Computed values

Within r2SCAN+rVV10, K6Po2Te (P4/nmm) is found to have a calculated E_gap of 2.09 eV.
cesium palladium selenide (Cs2PdSe4) (C2/m, #12) was studied in an optimally tuned hybrid with spin-orbit coupling, where its calculated E_gap equals 1.73 eV.
Within DD-RSH-CAM with spin-orbit coupling, TlB2F7 (P3_1, #144) is found to have a calculated E_gap of 9.70 eV.
Sr2Cd(CN)6 (C2) was studied in r2SCAN, where its calculated E_gap equals 5.16 eV.
Within r2SCANh, cesium lutetium oxide (CsLuO2) (P4/nmm, #129) is found to have a calculated E_gap of 4.18 eV.
sodium gadolinium magnesium sulfide (Na3Gd3Mg2S8) (C2, #5) was studied in PBE, where its calculated E_gap equals 1.75 eV.
Li3Nd2LuSe2S4 (P-3m1, #164) was studied in HSE06 (remark: 4f levels left out), where its calculated E_gap equals 2.22 eV.
Within r2SCAN, potassium aluminum fluoride (KAl2F7) (P4/mmm, #123) is found to have a calculated E_gap of 6.53 eV.
magnesium platinum oxide (Mg6PtO8) (Fm-3m, #225) was studied in HSE06, where its calculated E_gap equals 4.42 eV.
Within HSE06, SmHS (P6_3/mmc, #194) (remark: 4f levels left out) is found to have a calculated E_gap of 2.82 eV.
CaPb4Te5 (I4/mmm) was studied in HSE06, where its calculated E_gap equals 1.42 eV.
intermetallic Ca3MnNi8 (R3m, #160) was studied in r2SCAN, where its calculated E_gap equals 0.00 eV.
Within GW (G₀W₀@r2SCAN), cesium silver carbide (Cs3AgC4) (R-3m, #166) is found to have a calculated E_gap of 4.77 eV.
Within HSE06, LaBN2 (I4/mcm, #140) is found to have a calculated E_gap of 2.37 eV.
CsNiTe3 (P63/mmc) was studied in r2SCAN+rVV10, where its calculated E_gap equals 0.00 eV.
Mg4Ni2SiO8 (I4/mmm, #139) was studied in HSE06, where its calculated E_gap equals 4.89 eV.
sodium zinc arsenide (NaZn4As3) (R-3m, #166) was studied in HSE06, where its calculated E_gap equals 0.73 eV.
Within HSE06, cesium rubidium tantalum sulfide (Cs2RbTaS4) (P2_1/c, #14) is found to have a calculated E_gap of 3.90 eV.
ReOF2 (Cc) was studied in HSE06, where its calculated E_gap equals 2.20 eV.
Within HSE06, NbI2Br3 (C2/m, #12) is found to have a calculated E_gap of 1.87 eV.
calcium yttrium telluride (Ca2Y2Te5) (R-3m, #166) was studied in HSE06, where its calculated E_gap equals 1.76 eV.
AgYTe2 (R3m) was studied in r2SCAN+D3, where its calculated E_gap equals 0.90 eV.
Within DD-r2SCANH with spin-orbit coupling, CsAuI2Cl (I4/mmm, #139) is found to have a calculated E_gap of 0.99 eV.
NaHf2AsS3 (P-1, #2) was studied in r2SCAN, where its calculated E_gap equals 0.88 eV.